With PBEsol, we obtain for the band of the bend of OH bonded to Si (one mode per cell) at the reacting site before the step Hf-O-H* + GaMe3 → Hf-O-GaMe2* + CH4 (earlier: HfCl4 binds at O-H and loses Cl as HCl, then H2O replaces the grafted group's Cl with OH, releasing HCl (three times)) on hydroxylated α-cristobalite SiO2(101) (single silanols, 4.9 OH/nm²) (1.6 nm² supercell) (remark: not checked against measurements) an I_IR per cell (E ⊥ surface) of 21 km/mol.

Calculations on an O atom (bonded to 1 In and 2 Ga; 3.62 Å from the defect) at an O vacancy (charge +2; the missing O was bonded to 1 Ga and 3 Zn; nearest metals Zn at 2.0 Å, Zn at 2.5 Å, Zn at 2.8 Å, Zn at 2.8 Å and Ga at 3.0 Å) in amorphous mixed oxide of indium, gallium and zinc in the atomic proportions 1:3:6 with HSE06 on r2SCAN geometries (remark: such values missed their lab check; a learned potential made the glass; includes a lasting rearrangement of the glass) yield a ¹⁷O quadrupolar coupling constant C_Q of 5.36 MHz.

Calculations on a hydrogen–yttrium defect pair (H_i–Y_Hf) in ferroelectric orthorhombic HfO2 (charge 0, C1 symmetry, local vibrational mode: the highest of 2, mainly a stretch of O-H) with RPBE at r2SCAN's lattice yield a harmonic vibrational frequency of 3497 cm⁻¹.

With r2SCAN+rVV10, we obtain for the reaction H* + H* → H2(g) (recombinative desorption) at two top atoms that face each other across a trough (Ga-H and P-H) on otherwise bare GaP(110) surface (1.25 nm² surface cell) (remark: this method missed its lab check on barriers) a barrier height ΔE‡ of 0.77 eV.

With HSE06 on r2SCAN geometries, we obtain for a Zn atom (bonded to 4 O; 2.74 Å from the defect) at an O vacancy (charge +2; the missing O was bonded to 2 In and 2 Zn; nearest metals Zn at 2.4 Å, In at 2.5 Å, Zn at 2.7 Å, In at 2.8 Å and Zn at 2.9 Å) in amorphous indium-zinc oxide (1:1 In:Zn) (remark: such values missed their lab check; a learned potential made the glass) a C_Q (e²qQ/h) of ⁶⁷Zn of 29.0 MHz.

Calculations on Gd on Hf's site in HfZrO4 in Cmmm with HSE06 yield a Gd displacement from the ideal lattice site, charge state +1 of 0.05 Å.

With PBEsol, we obtain for Ga-doped antipolar orthorhombic Pbca ZrO2 with 12.5% Ga on the cation sites and 3.12% charge-compensating O vacancies on the O sites (in-plane lattice fixed to the polar phase's (111) plane at +2% biaxial strain, most stable orientation of this phase, one Zr28Ga4O62 special quasirandom structure) (remark: not checked against measurements) a theoretical VBM–CBM gap (counting any defect levels) of 3.6 eV.

With r2SCAN on HSE06 geometries, we obtain for a scandium–chlorine defect pair (ScZr–ClO) in monoclinic ZrO2 (charge -1, spin 1/2, on the O site with 3 Zr at a mean 2.09 Å, about C1 symmetry, nucleus: Zr with 7 O at 2.05 to 2.30 Å, 3.29 Å from the atom with the most spin) (remark: hardly checked against measurements for such a metal; much of the isotropic part may be the PAW potential's error; the isotropic part is numerically unsure by about 3 MHz; the orbital term is left out, and may be large; the isotropic part lacks core polarization; in a test radical the isotropic part was over 25% off the all-electron value) a ⁹¹Zr isotropic hyperfine coupling constant of 6.03 MHz.

With PBEsol on r2SCAN geometries, we obtain for an extra Ge atom in amorphous Ru50Zr50 (relaxed from the largest voids, mean over sites) (remark: not checked against measurements; a learned potential made the glass) a formation energy in the Ge-rich limit (bulk Ge reference) of -1.26 eV and a saddle-point solution energy of the lowest-barrier hop vs. bulk Ge of -0.09 eV.

With r²SCAN, we obtain for Ni at the coherent interface of Rh(111) with Ru(0001) (one solute atom per 0.75 nm², matched at 1:1 surface cells, rotated by 0°, Ru strained by -0.6% and -0.6%) (remark: not checked against measurements; an idealized interface, with no sites tried inside the Ru; the host has moments that may be an artifact; the conductor would break within itself first) a free-surface segregation energy E_seg (substitutional site in bulk Rh → Ru fracture surface, negative if bound) of 0.54 eV.

Calculations on Ag impurity in Hf in No. 194 with r²SCAN (remark: this method missed its lab check; this route is in doubt) yield an equilibrium activation enthalpy of interstitial diffusion, with its most stable site as the zero of energy of 3.26 eV.

Calculations on the Mn-H pair (Mn on Mo's site and interstitial H) in Mo in Im-3m (108-site supercell, 1.75 Å apart, sharing 2 host neighbours, H beside 3 Mo) with r²SCAN yield a relaxation volume difference ΔΩ_rel (pair minus sum of isolated defects) of -0.4 Å³, a maximum displacement d_max of the host atoms of 0.05 Å, a QTAIM atomic charge q(Mn) of 0.30 e, a shortest Mn-Mo interatomic distance of 2.66 Å, an off-centre shift of manganese relative to its lattice site of 0.14 Å and a QTAIM atomic charge q(H) of -0.52 e.

Calculations on a phosphorus–manganese defect pair (PN–MnGa) in wurtzite GaN in No. 186 (ground-state structure at each charge state q) with r²SCAN (remark: not checked against measurements) yield a lowest eigenvalue of the elastic dipole tensor in charge state +1, with the Fermi level at the VBM (positive for lattice expansion) of 9.4 eV, an elastic dipole tensor, middle principal component, q = +1, E_F at VBM, positive if the defect expands the lattice of 15.3 eV and a largest elastic dipole eigenvalue at charge +1, Fermi energy at the valence-band maximum (positive if the lattice expands) of 22.0 eV.

Calculations on polar Pca2₁ HfO2 containing Sr on 6.25% of cation sites together with compensating O-site vacancies on 3.12% of O sites (ε = -2% (biaxial), (001) film, Hf30Sr2O62 SQS supercell, uniform P reversal, spacer and polar layers trading places) with PBEsol (remark: the same calculation in r2SCAN+rVV10 missed its lab check; real films switch at far lower fields) yield a forward-switching intrinsic E_c, from the steepest gradient of the energy–polarization path of 9.6 MV/cm and an intrinsic coercive field for backward switching, from the steepest slope of the energy path of 3.2 MV/cm.

Calculations on an In atom (bonded to 5 O; 3.36 Å from the defect) at interstitial H (charge -1; as a hydroxyl; nearest metals Ga at 2.4 Å, Ga at 2.4 Å, In at 3.0 Å, In at 3.0 Å and Zn at 3.3 Å) in amorphous In-Ga-Zn oxide (In:Ga:Zn = 3:1:1) with HSE06 on r2SCAN geometries (remark: such values missed their lab check, which had only other elements; a learned potential made the glass; metals trap two of the electrons, and in HSE06 such forms are almost never as stable as charge +1; includes a lasting rearrangement of the glass) yield an indium-115 quadrupolar coupling C_Q of 130 MHz.

With ωB97M-V/SMD//B3LYP-D4, we obtain for H3PO4-induced splitting of Hf(OH)3-OHf(OH)3 (HfO2 model cluster) at its Hf–O bond under aqueous conditions (2 added explicit waters, c(etchant) = 1 mol/L, via initial addition of the new group to the metal) (remark: this method missed its lab check; the metal has fewer neighbors than in many solids, so may react far more easily than its film; the metal may hold too few waters; ωB97M-V's barriers on metals are below measured ones; forms with a further bridge, which can be much lower, were left out) a gas-phase electronic term ΔE‡_gas of the Gibbs energy of activation at 25 °C of 109.2 kJ/mol, a continuum solvation contribution to the Gibbs energy of activation at 25 °C of -53.8 kJ/mol, a zero-point energy contribution to the Gibbs free energy of activation at 25 °C of -2.8 kJ/mol, a ΔH_therm contribution to ΔG‡(25 °C) of -1.0 kJ/mol and an activation entropy term −TΔS‡ at 25 °C of 0.4 kJ/mol.

Calculations on an In atom (bonded to 6 O at 2.07 to 2.27 Å) in amorphous mixed oxide of indium, gallium and zinc in the atomic proportions 4:1:1 (defect-free, melt-quenched sample 7) with r2SCAN with semicore states (remark: such values missed their lab check, which had only other elements; a learned potential made the glass) yield an indium-115 quadrupolar coupling C_Q of -230 MHz.

Calculations on the surface reaction CH2(a) → CH(a) + H(a) on the Si termination of HfSi(210) (unit cell axes b < c < a) with RPBE//rev-vdW-DF2 (remark: not checked against measurements) yield an energy of reaction with all species adsorbed separately of 0.31 eV.

With r²SCAN, we obtain for an In atom (bonded to 4 O and 1 H; to 4 O without the defect; 1.85 Å from the defect) at an O vacancy with one H 2.4 Å away (charge -1; as H on metal; the missing O was bonded to 2 Ga and 1 Zn; the metals nearest to the vacant site are Zn at 1.4 Å, Ga at 1.4 Å, Ga at 2.0 Å, Zn at 3.4 Å and Zn at 3.7 Å) in amorphous InGaZnO4 generated with a cooling rate of 3 K/ps (remark: such values missed their lab check, which had only other elements; a learned potential made the glass; it may ionize in a larger cell; metals trap two of the electrons, and in HSE06 such forms are almost never as stable as charge +1) an indium-115 quadrupolar coupling C_Q of 303 MHz and a quadrupole asymmetry parameter η of 0.41.

Calculations on silver in an interstitial position (Ag_i) in beta-Si3N4 (0 charge state, spin 1/2, near-C3h symmetry) with HSE06 yield a total spin-up minus spin-down population of the Ag atoms of 0.43 electrons, a total spin-up minus spin-down population of the N atoms of 0.46 electrons and a total spin-up minus spin-down population of the Si atoms of 0.11 electrons.

Calculations on F on O's site in hexagonal La2O3 in P-3m1 (on the O site with 6 La neighbours at a mean 2.73 Å, net spin 0 μB at charge +1 and 1 μB at charge 0) with r²SCAN (remark: from an extrapolated curve; such barriers missed their lab check, and real ones can be far lower) yield a classical activation energy for electron capture at charge +1, from the CC diagram of 0.17 eV and a ΔE_b for e⁻ capture (Marcus), initial charge state +1 of 0.19 eV.

Calculations on phosphorus in an interstitial position (P_i) in CoSi2 in No. 225 (most stable, P replaces an Co atom and kicks it out, 1 Co and 8 Si around P, host Co displaced off lattice sites, P chemical potential from P2 molecules in the gas phase) with PBEsol on rescaled r2SCAN geometries (remark: not checked against measurements) yield an energy of solution ΔE_sol (ZPE not included) of -0.20 eV and a solution energy with zero-point vibrational energy (ZPVE) evaluated at the r2SCAN level of -0.16 eV.

With TASK on r2SCAN+rVV10 geometries, we obtain for a short-circuited TiN(111)/Hf0.5Zr0.5O2(001)/TiN(111) capacitor with a polar Pca2_1 film and Ti-terminated electrodes (8 cation planes thick, ordered alloy, rock-salt TiN strained to fit the film, abrupt single-domain model, polarization counted from cubic fluorite, with 1/2 O removed for each outermost cation at its top interface, at the bottom electrode) (remark: the same calculation in r2SCAN+rVV10 missed its lab check; includes any change in the interface's bonding) a change in electron Schottky barrier height on polarization reversal (P away from minus toward the electrode) of 0.66 eV.

With r2SCAN with HSE06 band edges + a polaron self-interaction correction, we obtain for a barium-for-silicon substitution (BaSi) in hafnon (HfSiO4) (remark: a charge may not be stable) a zero-phonon line for electron capture in charge state -1 of 4.07 eV, an E_rel (e⁻ capture at q = -1) of 1.32 eV, an average vibrational quantum for electron capture by a centre of charge -1 of 60 meV, a classical activation energy for non-radiative electron capture by a centre of charge -1 of 1.44 eV and a photoluminescence linewidth at 300 K for recombination of a conduction-band electron with the defect in charge state -1 of 0.73 eV.

With ωB97X-D3(BJ), we obtain for the transition state for the gas-phase protolysis reaction AlH2(C2H5) + H2 → AlH3 + C2H6 (singlet-state reaction) a breaking Al–C bond length of 2.13 Å, a breaking-bond Al-C MBO of 0.65, an interatomic distance of the H–H bond undergoing cleavage of 1.05 Å, a Mayer bond order of the breaking H-H bond of 0.40, a forming Al–H bond length of 1.75 Å and a forming-bond Al-H Mayer BO of 0.47.

Calculations on ZB AlN containing 4.17% strontium and 4.17% titanium (cation basis) (0 GPa, Al44Sr2Ti2N48 quasirandom supercell, single configuration) with r2SCAN+rVV10 yield an effective coordination number of aluminum of 4.0, a mean bond length of aluminum atoms of 1.898 Å, an effective coordination number of titanium of 3.9, a mean bond length of titanium atoms of 1.923 Å, an effective coordination number of strontium of 4.0 and a mean bond length of strontium atoms of 2.317 Å.

With BEEF-vdW on rescaled rev-vdW-DF2 geometries, we obtain for the NiSi(010) slab with one Ir atom substituted at the Ni site 1.6 Å below its Ni/Si-terminated surface (b < a < c setting) (remark: the same calculation in rev-vdW-DF2 missed its lab check on pure metals) a ΔE for host + Ir(s) → host with Ir replacing one Ni + Ni(s, ferromagnetic) of -0.37 eV and an impurity segregation energy, E(this site) − E(same site type 5.0 Å deep) of -0.02 eV.

With r²SCAN, we obtain for a Ga atom (neighbours O at 1.82, 1.85 and 1.89 Å; H at 1.55 Å; nearest metal Zn at 2.97 Å; 1.55 Å from the defect) at an O vacancy holding two H (charge 0; as two H on metals; the missing O was bonded to 2 Ga and 1 Zn; nearest metals Zn at 1.7 Å, Ga at 2.3 Å, Ga at 2.3 Å, Zn at 3.4 Å and Ga at 3.4 Å) in amorphous Ga-Zn oxide (Ga:Zn = 1:2) (remark: not checked against measurements; a learned potential made the glass; with the core hole its sign may differ) an initial-state gallium 1s core-electron binding energy minus its mean value in the film without defects of 0.23 eV and a Ga 1s binding energy shift in the initial-state approximation, relative to the same atom without the defect of -0.25 eV.

With TASK, we obtain for an O vacancy near the interface of HfO2/SiO2 on Si(001) (model 2) (2.0 Å deep in a-HfO2, measured from interface 3, the 2nd SiO2/HfO2 interface, 3-fold Hf-coordinated site) (remark: one site in one model; shallow levels aren't counted; the defect moves or rebonds away from this site; a lower structure may be missing) a stable charge state throughout the Si band gap of 2 e.

Calculations on a supported Sn_3 cluster on a single layer of MoTe2 (lowest-energy structure lying parallel to the surface) with r2SCAN+rVV10 yield a shortest Sn-Sn distance in the cluster of 3.00 Å, a shortest distance to a surface Te atom of 2.88 Å, a total Bader charge of the cluster of 0.17 e, a cluster-projected net spin moment, Hirshfeld scheme of 0.0 μ_B and a cluster–support adhesion energy, E_adh (gas-phase cluster fixed in the adsorbed geometry as reference, positive for binding) of 1.61 eV.

Calculations on the reaction Cu(SCH3)* + Cl* → Cu vacancy + CuCl(SCH3)(g) at a top Cu atom (originally bonded to 4 Cl) on CuCl2(001) surface (surface unit cell of 1.67 nm²) with rev-vdW-DF2//r2SCAN+rVV10 (remark: not checked against measurements; a lower magnetic state may exist; its electronic state is in doubt) yield an E_des of the etch product of 2.93 eV.

With LAK on r2SCAN geometries, we obtain for a Zn atom (bonded to 4 O; 2.51 Å from the defect) at interstitial H (charge +1; as a hydroxyl; nearest metals Zn at 2.3 Å, Zn at 2.4 Å, Zn at 2.5 Å, Zn at 2.8 Å and In at 3.3 Å) in amorphous In-Zn oxide (In:Zn = 1:3) (remark: such values missed their lab check; a learned potential made the glass; includes a lasting rearrangement of the glass) a C_Q (e²qQ/h) of ⁶⁷Zn of 23.5 MHz.